First-principles data

alpha-quartz silicon(IV) oxide (#154), hydrogen-germanium pair (Hᵢ–Ge_{Si}), in the q = +1 charge state by r²SCAN (remark: such values missed their lab check) -> initial-state chemical shift of the oxygen 1s binding energy for one atom 3.3 Å from the centre of the defect, referenced to the perfect lattice 0.87 eV, initial-state O 1s core-level shift (CLS) in binding energy vs. pristine bulk, mean over 2 atoms 3.4 Å from the defect centre 1.23 eV, initial-state chemical shift of the oxygen 1s binding energy for one atom 3.7 Å from the centre of the defect, referenced to the perfect lattice 0.82 eV